Simulation summary

formula & case & theory & remark & result \\
\hline
the reaction MoF5* → MoF4* + F* on Si-terminated Mo3Si(110) precovered with 14.8 H per nm² & 1.35 nm² cell & RPBE//rev-vdW-DF2 & the layer rearranges into a higher form than its reference, and a lower one may exist; it may split as it lands; further bonds break past the saddle & barrier height from the adsorbed reactant to the transition state 0.31 eV \\
reaction CuI* → Cu* + I* on Al/Cu-terminated θ-CuAl2(101) & - & rev-vdW-DF2 & this method missed its lab check & barrier height from the adsorbed reactant to the transition state 0.03 eV; transition-state energy referenced to the vapour-phase reactant -3.26 eV \\